Computed values

an alpha-Ga$_2$O$_3$(11$\bar{2}$0) slab [R$\bar{3}$c] (5.0 Å film) was studied in HISS, where its EA equals 4.4 eV. Measurements on Ga2O3 (β) find an electron affinity of 4 eV (bulk).

Within r2SCAN, a slab cut parallel to the (001) plane of Ba$_2$CuO$_8$P$_2$ (about 13 Å thick, with Se for the outermost O) is found to have an EA of 6.1 eV.

Within LDA, a Pb$_5$SSe$_2$Te$_2$(010) slab [I4mm] (9.3 Å film) is found to have an EA of 4.1 eV.

A slab cut parallel to the (100) plane of Mg$_2$N$_3$Ta (about 10 Å thick ({11-20} on the underlying hexagonal axes), with Cd for the outermost Mg) was studied in HISS, where its EA equals 2.7 eV.

Within PBEsol, an AgS$_2$Sb(100) slab [P4mm] (11.0 Å film) is found to have an EA of 4.2 eV.

Within HLE16, a CdMgTe$_2$(010) slab [Cm] (11.4 Å film) is found to have an EA of 4.2 eV.

a CrCsTe$_2$(11$\bar{2}$0) slab [R$\bar{3}$m] (8.3 Å film) was studied in HSE06, where its EA equals 3.3 eV.

The (010) surface of RbSnCl3 [Amm2] (11.4 Å film) was studied in MS0 (remark: doubtful: the cells may differ in a second way, such as a distortion that only some of them made, so their differences needn't come from the stated change), where its EA equals 2.9 eV.

A nanosheet of PbFCl-type BiBrO (2 layers) was studied in r2SCAN+rVV10, where its EA equals 4.8 eV.

Within r2SCAN, the (100) surface of MnBiS2Br [C2/m] (6.2 Å film) (remark: not the ground state) is found to have an EA of 3.9 eV.

an AgAlSe$_4$Zn$_2$(100) slab [I$\bar{4}$2m] (5.8 Å film) was studied in r2SCAN, where its EA equals 4.2 eV.

Within HSE06, a Cl$_6$PtTl$_2$(111) slab [Fm$\bar{3}$m] (22.4 Å film) is found to have an EA of 4.6 eV.

a BGaN$_2$(11$\bar{2}$0) slab [P3m1] (5.7 Å film) was studied in mTASK, where its EA equals 1.8 eV.

The (110) surface of Ba4AsSe2 [Cmcm] (8.7 Å film) was studied in HSE12s, where its EA equals 1.9 eV.

a GaHRbSb(11$\bar{2}$0) slab [P3m1] (6.5 Å film) was studied in HSE06, where its EA equals 2.4 eV.

an As$_2$Zn(100) slab [P4$_3$2$_1$2] (8.0 Å film) was studied in HISS, where its EA equals 4.1 eV.